formula; space group; case; functional; result
rhombohedral Zn2Hg2Se2TeS(11-20) slab; R3m; 6.4 Å thick film; LDA; ionisation energy 5.65 eV
orthorhombic Co2C; -; N substituting for C (NC), 12.5% N-doped, under +3.6% (001) epitaxial strain; PBEsol; "net magnetic moment of the simulation cell (spin only) 0.047 μ_B; largest on-site spin moment 0.006 μ_B"
trigonal AlGaAsSb(11-20) slab; P3m1; 6.3 Å thick film; LDA; ionisation energy 5.24 eV
trigonal ZnCdSSe(11-20) slab; P3m1; 6.2 Å thick film; HSE06@PBE; EA 3.73 eV